Crystal  Case  Functional  Remark  Result
gaseous [BH2Me]2  -  PBE0-D3(BJ)  -  minimum B-H distance from the central atom to a ligand 1.197 Å; longest B–H coordination distance at the B center 1.319 Å; B-C internuclear separation (center-ligand) 1.573 Å; IAO partial charge of the central B atom -0.08 e; q_Bader(B), central atom 1.86 e; separation of the two central atoms 1.772 Å
gaseous BH3(thf)⁺  doublet, cation of: trihydrido(tetrahydrofuran)boron  ωB97X-D3(BJ)  -  distance from the B centre to the nearest ligand H atom 1.183 Å; longest B–H distance from the central atom to a ligand 1.278 Å; B–O interatomic distance 1.438 Å; minimum H-B-H angle 63 °; ∠(H–B–H)_max 121 °; narrowest H–B–O angle 112 °
gaseous BH3(py)⁺  doublet, cation of: trihydrido(pyridine)boron  ωB97X-D3(BJ)  -  distance from the B centre to the nearest ligand H atom 1.182 Å; longest B–H distance from the central atom to a ligand 1.276 Å; B–N interatomic distance 1.506 Å; minimum H-B-H angle 57 °; ∠(H–B–H)_max 118 °; narrowest H–B–N angle 113 °
gaseous BH3(PH3)⁻  doublet, in loosely held pieces, anion of: trihydrido(phosphine)boron  ωB97X-D3(BJ)  the ion is at best metastable  shortest B–H distance 1.229 Å; B–P interatomic distance 3.285 Å
gaseous [BH2I]2  -  PBE0-D3(BJ)  -  minimum B-H distance from the central atom to a ligand 1.186 Å; longest B–H coordination distance at the B center 1.320 Å; B-I internuclear separation (center-ligand) 2.136 Å; IAO partial charge of the central B atom -0.29 e; q_Bader(B), central atom 1.50 e; separation of the two central atoms 1.750 Å